DFT results

SrCaZn2Cl8 (I-4), +5.4% shear strain between [001] and [110] by HSE06 -> calculated band gap 5.94 eV
In1 Ni3 Sn2 (#65) by HSE06 -> calculated band gap 0.00 eV
Al5 As1 N2 P2 (#44) by HSE06 -> calculated band gap 1.83 eV
Ag1 Al4 (#166), under uniaxial strain of +2% in the [11-20] direction, other dimensions fixed by HSE06 -> calculated band gap 0.00 eV
Te2 Zr1 (#166) by optB86b-vdW -> calculated band gap 0.00 eV
Al1 Pd1 Rh1 Zr1 (#216) by HSE03 -> calculated band gap 0.00 eV
Hg3 Se1 Te2 (#44) by MS-B86bl -> calculated band gap 0.00 eV
Al1 Ga1 N2 (#129), biaxially strained by +0.8% in the (001) plane by revTPSS -> calculated band gap 1.97 eV
InAl2B2N5 (Imm2), -1.5% uniaxial strain along [001] by HSE06 -> calculated band gap 3.47 eV
F6 Hg1 Si1 (#148) by HSE06 -> calculated band gap 5.31 eV
Nb1 W3 (#63) by HSE06 -> calculated band gap 0.00 eV
W2Re2TeSSe6 (Pm) by HSE06 -> calculated band gap 0.00 eV
Mg4Hg3S6Se (R3m), at 1 GPa by r2SCAN -> calculated band gap 0.62 eV
Ga6 Hf1 Zr1 (#123) by HSE06 -> calculated band gap 0.00 eV
Ga1 Ni1 Zn1 (#47) by HSE06 -> calculated band gap 0.00 eV
Cu1 Ga3 Rh2 Sc3 (#189) by v2-sregTM -> calculated band gap 0.00 eV